First-principles data

LDA predicts that C8H8Br4 (space group P21/c, No. 14) (biaxial ε_∥ = +1.5%, (001) plane) has a calculated band gap of 3.35 eV.

HSE gives RuNi2Al3 (space group P-3m1, No. 164) (biaxial ε_∥ = -0.75%, (11-20) plane) a calculated band gap of 0.00 eV.

HSE12s+SOC predicts that Ba2ZnSn (space group Imm2) has a calculated band gap of 0.00 eV.

HSEsol predicts that Ni3Co2 (space group C2/c, No. 15) has a calculated band gap of 0.00 eV.

HSE predicts that Pt3Cu7 (space group Cm) has a calculated band gap of 0.00 eV.

HSE gives In4SiC4 (space group P63mc, No. 186) a calculated band gap of 0.50 eV.

HSE predicts that Nb3Ru2Mo2 (space group R-3m, No. 166) has a calculated band gap of 0.00 eV.

PBEsol+DMFT predicts that CuNb2Sb3 (space group P-4m2) has a calculated band gap of 0.00 eV.

HSE predicts that CdNiC2O6 (space group R-3, No. 148) has a calculated band gap of 5.08 eV.

M08-HX predicts that CZGeS (space group Aem2, No. 39) has a calculated band gap of 4.75 eV. When Cu2ZnGeS4 (phase not stated) is measured, the band gap is 2.2 eV.

OFR2 predicts that Hf2TaSe6 (space group R-3) (+1.6% biaxial strain in the (0001) plane, other dimensions held) has a calculated band gap of 0.00 eV.

GGA-PBEsol predicts that Zr2TeSe (space group P21/m, No. 11) has a calculated band gap of 0.00 eV.

r²SCAN+D3(BJ) gives Freon 13 (space group Cmc21, No. 36) (external pressure of 2 GPa) a calculated band gap of 7.19 eV.

HSE12 gives Hf3Si5Ge (space group C2, No. 5) (same cell size and shape as Ti3Si5Ge) a calculated band gap of 0.00 eV.

HSE gives Mg6S3SeTe2 (space group Cm) a calculated band gap of 2.68 eV.

HSE gives IrGe4 (space group P3121, No. 152) (+2% uniaxial strain parallel to [11-20]) a calculated band gap of 0.00 eV.

evGW0@r²SCAN predicts that C5H6N2O5 (space group P-1, No. 2) has a calculated band gap of 5.53 eV.

PBEsol+D3 predicts that C2Cl4N3P (space group Cmcm, No. 63) (external pressure of 1.5 GPa) has a calculated band gap of 3.53 eV.

PBE0 gives lutetium orthotantalate (space group Cmc21, No. 36) (+3% uniaxial strain parallel to [001]) a calculated band gap of 5.79 eV.

HSE gives C40 moly disilicide (biaxial ε_∥ = +0.8%, (10-10) plane) a calculated band gap of 0.56 eV.

HSE gives Al4B2N2As3P (space group P1, No. 1) a calculated band gap of 0.88 eV.

GGA-PBEsol gives Co7Si (space group Fm-3m, No. 225) a calculated band gap of 0.00 eV.

LDA predicts that Cs2NaRhF6 (space group Fm-3m, No. 225) has a calculated band gap of 1.86 eV.

r²SCAN+D4 predicts that LiH3O2 (space group C2/m, No. 12) (biaxial ε_∥ = +0.75%, (001) plane) has a calculated band gap of 5.56 eV.